r2SCAN meta-GGA predicts that Hf4Zr2Sn3N4 (Pmm2, #25) has a B_0 of 156 GPa. r2SCAN meta-GGA gives Li2CuAl3Ge6N12 (Pc, #7) a B_0 of 174 GPa. r2SCAN meta-GGA predicts that ThMg7B16 (P6/mmm, #191) has a B_0 of 152 GPa. r2SCAN meta-GGA gives Y4Mg3S9 (I41/amd, #141) a B_0 of 65 GPa.